Calculated properties

| Formula | Space group | System | Method | Remark | Result |
|---|---|---|---|---|---|
| F⁻-assisted hydrolysis of the Ge–Si bond in Ge(SiH<sub>3</sub>)(OH)<sub>2</sub>-SiH<sub>3</sub> (SiGe cluster model) in aqueous solution | - | 3 additional explicit water molecules, 1 M etchant, associative mechanism | r2SCAN-D4/SMD//B3LYP-D4 | this method missed its lab check; ωB97M-V's barriers for Ge and SiGe are far above those from measured etch rates | free energy of activation ΔG<sub>act</sub> (25 °C, max. rise from reactants or any prior minimum) 125.1 kJ/mol; common logarithm of the transition-state theory (TST) rate per bond per second in 1 molar etchant at 25 °C -9.1 |
| amorphous In-Ga-Zn-O (In:Ga:Zn = 3:1:2) | - | In atom (bonded to 6 O; to 5 O without the defect; 3.86 Å from the defect) at interstitial H (charge +1; as a hydroxyl; nearest metals Zn at 2.3 Å, Zn at 2.3 Å, Zn at 2.5 Å, In at 2.6 Å and In at 2.7 Å) | r2SCAN meta-GGA | not checked against measurements; a learned potential made the glass; without the cell's charged background, about 0.2 eV higher per unit of positive charge; with the core hole its sign may differ | initial-state In 1s core-level binding energy shift relative to the In average in the defect-free film -0.04 eV; initial-state ΔBE(In 1s) vs. the same atom without the defect -0.14 eV |
| isolated neutral B–Pt diatomic system | - | lowest electronic state found, head-on collision, vs. center-of-mass energy | scalar-relativistic PBE0 | not checked against measurements | r<sub>min</sub> at 300 eV 0.626 Å; r<sub>min</sub> at 1000 eV 0.4234 Å; r<sub>min</sub> at 3000 eV 0.2773 Å |
| InGaZnO4 | P2/m | Hf on In's site next to a vacancy of Ga, Ga and Zn ordered in rows, charge -1, spin 1/2, on the In site with 6 O at a mean 2.19 Å, about C1 symmetry, nucleus: Zn with 4 O at 1.95 to 2.00 Å, 1.96 Å from the atom with the most spin, the higher in isotropic coupling's size of 2 such | r2SCAN on HSE06 geometries | the sign means little, as η is near 1 | quadrupole coupling constant of ⁶⁷Zn 9.51 MHz |
| amorphous SiO<sub>2</sub> with a surface OH density of 4.1 nm⁻² | - | surface O atom (bonded to Si, and to Si of the adsorbate; 0.3 Å below the adsorbate-free surface's top heavy atom; one of 2 alike) beside the adsorbed product of the step O-H* + O-Si(nPr)Cl2* → (O)2Si(nPr)Cl* + HCl (earlier: Si(nPr)Cl3 binds at O-H and loses Cl as HCl), 0.69 nm⁻² coverage | PBEsol ΔSCF on r2SCAN+rVV10 geometries | its lab check passed, but had no case like this; one small patch, and a learned potential made the glass; the surface is metastable, as it has a lower form; the product may have lower forms | O 1s core ionization energy (relative to the vacuum level of the surface with no adsorbate, calibrated using one experimental peak) 538.25 eV; O 1s binding energy shift relative to the substrate peak 0.08 eV |
| AlN | - | complex formed by a C dopant on a N site and a N-site vacancy, charge +3, spin 1/2, about Cs symmetry, nucleus: Al with 3 N at 1.88 to 1.89 Å and 1 C at 1.93 Å, 1.93 Å from the atom with the most spin | HSE06 hybrid DFT | the isotropic part lacks core polarization | isotropic component of the aluminum-27 hyperfine interaction -25.5 MHz; axial part b of the aluminum-27 hyperfine interaction (A∥ = A<sub>iso</sub> + 2b) -0.23 MHz |
| the gas-phase dissociation WCl5⁺ → WCl4 + Cl⁺ | - | - | ωB97M-V//ωB97X-D3(BJ) | not checked against measurements | D(0 K) 6.81 eV |
| beta-Si<sub>3</sub>N<sub>4</sub> | - | Ir dopant on a Si site, net spin moment: 0 μB for charge +1, 1 μB for charge 0 | HISS | such values missed their lab check | spectral width of the emission at T = 0 K (e⁻ capture, initial q = +1) 0.54 eV; photoluminescence linewidth at 0 K for recombination of a valence-band hole with the defect in charge state 0 0.52 eV |